r2SCAN run on AcCsSeTe [R3m, no. 160], +1% uniaxial strain along [11-20] finished: lowest optical phonon frequency at Γ (imaginary shown as negative) = 45.50 1/cm, direction-averaged optical dielectric constant = 4.764, long-wavelength index of refraction (isotropic average) = 2.183
PET-OMAD-S+D3(BJ) (machine-learned potential) run on CaMgS2 [Cmcm, no. 63] finished: lowest optical phonon frequency at Γ (imaginary shown as negative) = 92.00 1/cm
MACE-MPA-0 (machine-learned potential) run on CoMgO2 [P4/mmm, no. 123] (remark: not the ground state) finished: lowest optical phonon frequency at Γ (imaginary shown as negative) = 146.3 1/cm
HSE06 run on Ca3N2 (tricalcium dinitride) [P-3m1, no. 164], +1.2% biaxial strain in the (10-10) plane finished: lowest optical phonon frequency at Γ (imaginary shown as negative) = 121.5 1/cm